## V2Rh3 [Immm], (010) surface, 7.1 Å film
DFT-PBEsol results
average nearest-neighbor distance ⟨dNN⟩: 2.438 Å
film thickness t from the outermost nuclear positions: 5.496 Å

## HgZnS2, (110)-cut slab, about 8 Å thick (on the ordered crystal's own axes), with Te for the outermost S
DFT-HSE06 results
ionization potential (IP): 5.89 eV

## orthorhombic Cu2GeSe3 [Imm2], Co substituting for Cu, 25% Co
DFT (LDA) results
DOS within ~0.4 eV of EF: 0.410 states/eV per atom
DOS spin polarization near EF: -45.51 %
total magnetic moment per cell: 2.098 μ_B
maximum local spin moment: 1.688 μ_B

## NbIr [Pmma], Ga replacing Ir (Ga_Ir) (site 1 of 2), 1 in 12
DFT-r2SCAN results
substitution energy: 0.49 eV